With HSE06 hybrid DFT, we obtain for Be7Cd2Te10Zn [#5] a theoretical E_gap of 2.8 eV.